Computed values

When a Zn_Ga substituent at a Ga dangling-bond site with three N back-bonds near the SiO₂/polar-GaN interfaces (0.6 Å deep in GaN, interface 1, Ga-face (0001) GaN/SiO₂) is calculated with r²SCAN (remark: one site in one model; not checked against measurements), the passivation reaction energy (negative if exothermic) exchanging atoms with hcp Zn and α-Ga (Fermi level at mid-gap of GaN) is 0.52 eV.